binary-encounter-Bethe (BEB) theory on Hartree-Fock orbitals with an ωB97M-V threshold predicts that gaseous SiCl3(hfac) (name: trichloro(hexafluoroacetylacetonato)silane) (remark: not checked against measurements) has a total electron-impact ionization cross section at 100 eV of 24.9 Å², a total electron-impact ionization cross section at 200 eV of 21.6 Å², a total electron-impact ionization cross section at 500 eV of 13.6 Å² and a total electron-impact ionization cross section at 1000 eV of 8.51 Å². binary-encounter-Bethe (BEB) theory on G0W0 levels//ωB97X-D3(BJ) gives gaseous Ga(OEt)3 (name: triethoxogallium) (remark: not checked against measurements) a total electron-impact ionization cross section at 100 eV of 25.3 Å², a total electron-impact ionization cross section at 200 eV of 20.8 Å², a total electron-impact ionization cross section at 500 eV of 12.7 Å² and a total electron-impact ionization cross section at 1000 eV of 7.89 Å². binary-encounter-Bethe (BEB) theory on G0W0 levels//ωB97X-D3(BJ) predicts that gaseous Ge2H6 (name: digermane) (remark: not checked against measurements) has a total electron-impact ionization cross section at 100 eV of 8.94 Å², a total electron-impact ionization cross section at 200 eV of 6.48 Å², a total electron-impact ionization cross section at 500 eV of 3.53 Å² and a total electron-impact ionization cross section at 1000 eV of 2.08 Å². binary-encounter-Bethe (BEB) theory on G0W0 levels//ωB97X-D3(BJ) gives gaseous GeS (name: germanium monosulfide) (remark: not checked against measurements) a total electron-impact ionization cross section at 100 eV of 7.08 Å², a total electron-impact ionization cross section at 200 eV of 5.08 Å², a total electron-impact ionization cross section at 500 eV of 2.76 Å² and a total electron-impact ionization cross section at 1000 eV of 1.62 Å². binary-encounter-Bethe (BEB) theory on G0W0 levels//ωB97X-D3(BJ) gives gaseous PF4 (name: phosphorus tetrafluoride) (remark: not checked against measurements) a total electron-impact ionization cross section at 100 eV of 7.02 Å², a total electron-impact ionization cross section at 200 eV of 6.50 Å², a total electron-impact ionization cross section at 500 eV of 4.33 Å² and a total electron-impact ionization cross section at 1000 eV of 2.76 Å². binary-encounter-Bethe (BEB) theory on G0W0 levels//ωB97X-D3(BJ) gives gaseous Si(OH)2(OEt)2 (name: diethoxydihydroxysilane) (remark: not checked against measurements) a total electron-impact ionization cross section at 100 eV of 21.3 Å², a total electron-impact ionization cross section at 200 eV of 17.5 Å², a total electron-impact ionization cross section at 500 eV of 10.6 Å² and a total electron-impact ionization cross section at 1000 eV of 6.47 Å². binary-encounter-Bethe (BEB) theory on G0W0 levels//ωB97X-D3(BJ) gives gaseous CoHF (name: fluorohydridocobalt) (remark: not checked against measurements) a total electron-impact ionization cross section at 100 eV of 5.21 Å², a total electron-impact ionization cross section at 200 eV of 4.78 Å², a total electron-impact ionization cross section at 500 eV of 3.27 Å² and a total electron-impact ionization cross section at 1000 eV of 2.13 Å². binary-encounter-Bethe (BEB) theory on G0W0 levels//ωB97X-D3(BJ) gives gaseous SbCl3(OH2) (name: aquatrichloroantimony) (remark: not checked against measurements) a total electron-impact ionization cross section at 100 eV of 16.3 Å², a total electron-impact ionization cross section at 200 eV of 12.6 Å², a total electron-impact ionization cross section at 500 eV of 7.21 Å² and a total electron-impact ionization cross section at 1000 eV of 4.32 Å².